[LAK on r2SCAN geometries] amorphous InGaZnO4 of low density (4.75 g/cm³), Ga atom (bonded to 4 O; 3.83 Å from the defect) at interstitial H (charge +1; as a hydroxyl; nearest metals Ga at 2.4 Å, Ga at 2.6 Å, Zn at 2.7 Å, Zn at 2.9 Å and In at 3.2 Å) (remark: such values missed their lab check; a learned potential made the glass): ⁷¹Ga quadrupole coupling C_Q (eQV_zz/h) = 23.6 MHz
[LAK on r2SCAN geometries] amorphous In-Ga-Zn oxide (In:Ga:Zn = 3:1:2), Ga atom (bonded to 4 O at 1.82 to 1.90 Å), defect-free, quenched sample 2 (remark: such values missed their lab check; a learned potential made the glass): ⁷¹Ga quadrupole coupling C_Q (eQV_zz/h) = 10.1 MHz
[r²SCAN] a-In–Ga–Zn–O with cation ratio In:Ga:Zn = 1:4:1, Ga atom (bonded to 5 O; 3.21 Å from the defect) at an O vacancy holding one H (charge +1; as H on metal; the missing O was bonded to 3 Ga; nearest metals Ga at 1.8 Å, Ga at 2.3 Å, Ga at 2.8 Å, Ga at 3.0 Å and Ga at 3.1 Å) (remark: such values missed their lab check; a learned potential made the glass): ⁷¹Ga quadrupole coupling C_Q (eQV_zz/h) = 7.3 MHz, electric-field-gradient (EFG) asymmetry η = 0.71
[HSE06 on r2SCAN geometries] amorphous In-Ga-Zn oxide (In:Ga:Zn = 1:3:6), Ga atom (bonded to 5 O; 3.62 Å from the defect) at an O vacancy (charge +2; the missing O was bonded to 1 In and 3 Zn; nearest metals Zn at 2.2 Å, In at 2.4 Å, Zn at 2.8 Å, Ga at 3.0 Å and Zn at 3.0 Å) (remark: such values missed their lab check; a learned potential made the glass): ⁷¹Ga quadrupole coupling C_Q (eQV_zz/h) = -21.1 MHz
[LAK on r2SCAN geometries] amorphous Ga-Zn oxide (Ga:Zn = 1:1), Ga atom (with a share of the trapped electrons; neighbours O at 1.86, 1.87 and 1.88 Å; nearest metal Ga at 2.51 Å; 1.59 Å from the defect) at an O vacancy (charge 0; the missing O was bonded to 2 Ga and 2 Zn; nearest metals Ga at 1.4 Å, Ga at 1.6 Å, Zn at 2.3 Å, Zn at 2.8 Å and Zn at 2.9 Å) (remark: such values missed their lab check; a learned potential made the glass): ⁷¹Ga quadrupole coupling C_Q (eQV_zz/h) = 16.9 MHz, electric-field-gradient (EFG) asymmetry η = 0.83
[r²SCAN] amorphous In-Ga-Zn oxide (In:Ga:Zn = 1:1:2), Ga atom (bonded to 4 O; 2.89 Å from the defect) at interstitial H (charge -1; as a hydroxyl; nearest metals Zn at 2.5 Å, Zn at 2.6 Å, Ga at 2.9 Å, In at 3.4 Å and Ga at 3.5 Å) (remark: such values missed their lab check; a learned potential made the glass; metals trap two of the electrons, and in HSE06 such forms are almost never as stable as charge +1; the sign means little, as η is near 1): ⁷¹Ga quadrupole coupling C_Q (eQV_zz/h) = 16.6 MHz, electric-field-gradient (EFG) asymmetry η = 0.93
[HSE06 on r2SCAN geometries] a-In–Ga–Zn–O with cation ratio In:Ga:Zn = 4:2:3, Ga atom (bonded to 5 O; 2.95 Å from the defect) at an O vacancy holding two H (charge 0; as two H on metals; the missing O was bonded to 3 In and 1 Zn; nearest metals Zn at 2.1 Å, In at 2.2 Å, In at 2.3 Å, In at 2.5 Å and Zn at 3.1 Å) (remark: such values missed their lab check; a learned potential made the glass): ⁷¹Ga quadrupole coupling C_Q (eQV_zz/h) = 13.5 MHz
[r²SCAN] a-In–Ga–Zn–O with cation ratio In:Ga:Zn = 2:2:1, Ga atom (bonded to 4 O; 2.49 Å from the defect) at interstitial H (charge +1; as a hydroxyl; nearest metals Ga at 2.3 Å, Ga at 2.5 Å, Ga at 2.5 Å, In at 2.6 Å and Zn at 3.0 Å) (remark: such values missed their lab check; a learned potential made the glass): ⁷¹Ga quadrupole coupling C_Q (eQV_zz/h) = 12.1 MHz, electric-field-gradient (EFG) asymmetry η = 0.52
[r²SCAN] amorphous ternary oxide containing indium and gallium in a mole ratio of 1 to 5, Ga atom (bonded to 5 O; 3.92 Å from the defect) at an O vacancy (charge 0; the missing O was bonded to 3 Ga; nearest metals Ga at 1.5 Å, Ga at 1.6 Å, Ga at 2.3 Å, In at 3.1 Å and Ga at 3.4 Å) (remark: such values missed their lab check; a learned potential made the glass): ⁷¹Ga quadrupole coupling C_Q (eQV_zz/h) = -15.4 MHz, electric-field-gradient (EFG) asymmetry η = 0.74
[LAK on r2SCAN geometries] amorphous ternary oxide containing gallium and zinc in a mole ratio of 5 to 1, Ga atom (bonded to 4 O; 3.12 Å from the defect) at interstitial H (charge -1; as H on metal; nearest metals Ga at 1.5 Å, Ga at 1.8 Å, Ga at 3.0 Å, Ga at 3.1 Å and Ga at 3.2 Å) (remark: such values missed their lab check; a learned potential made the glass; usually not the lowest form at this charge): ⁷¹Ga quadrupole coupling C_Q (eQV_zz/h) = 31.5 MHz
[LAK on r2SCAN geometries] a-In–Ga–Zn–O with cation ratio In:Ga:Zn = 1:3:2, Ga atom (bonded to 4 O; 3.18 Å from the defect) at interstitial H (charge +1; as a hydroxyl; nearest metals Zn at 2.5 Å, In at 2.7 Å, Zn at 2.8 Å, Ga at 3.0 Å and Zn at 3.0 Å) (remark: such values missed their lab check; a learned potential made the glass): ⁷¹Ga quadrupole coupling C_Q (eQV_zz/h) = -19.1 MHz
[HSE06 on r2SCAN geometries] a-In–Ga–Zn–O with cation ratio In:Ga:Zn = 2:1:2, Ga atom (bonded to 4 O; to 5 O without the defect; 3.30 Å from the defect) at an O vacancy holding one H (charge +1; as H on metal; the missing O was bonded to 1 In, 1 Ga and 2 Zn; nearest metals Zn at 2.0 Å, Zn at 2.0 Å, Ga at 2.2 Å, In at 2.9 Å and Zn at 3.1 Å) (remark: such values missed their lab check; a learned potential made the glass; includes a lasting rearrangement of the glass): ⁷¹Ga quadrupole coupling C_Q (eQV_zz/h) = 21.1 MHz